First-principles data

2L In₂S₃ (α-In₂Se₃ type, fourfold sides outward, AbBcA BaCcB), biaxial strain ε = -2%, site order: bottom to top, uppercase = anion; DFT (LDA) (remark: not checked against measurements; a layer's own planes slip at some shifts, so it may keep its form only by symmetry); interlayer spacing d (between the facing atomic planes): 2.813 Å; change in electrostatic potential from the bottom vacuum to the top vacuum: 19.0 mV; interlayer shear mode (SM) frequency for rigid layers: 15.2 cm-1; wavenumber of the rigid-layer breathing mode: 26.0 cm-1; atom-averaged electrostatic potential of the upper layer minus that of the lower layer: 18.8 mV
a bilayer of SnSSe (Se-Sn-S from the bottom) on ZrSe2 in AbC AcB stacking, sites lettered from the bottom, anions in capitals, strained to a common lattice; r2SCAN+rVV10 (remark: not checked against measurements); interlayer spacing d (between the facing atomic planes): 3.113 Å; change in electrostatic potential from the bottom vacuum to the top vacuum: -229.4 mV; interlayer shear mode (SM) frequency for rigid layers: 16.3 cm-1; wavenumber of the rigid-layer breathing mode: 30.6 cm-1; sheet density of electrons donated by the lower layer to the upper layer: -0.95 ×10¹² cm⁻²